DFT results

Within optB88-vdW//r2SCAN+rVV10, bis(ethylcyclopentadienyl)ruthenium adsorbed on a full inhibitor layer of aniline (bound by aniline → C6H6N* + ½ H2; 4.0 per nm²), less one molecule per cell, on Ru(0001)-(2×2)-O (0.25 ML, hcp sites) (in-plane cell area 1.76 nm²) (remark: not checked against measurements) is found to have an E_ads of the molecule (negative = bound) of -1.08 eV.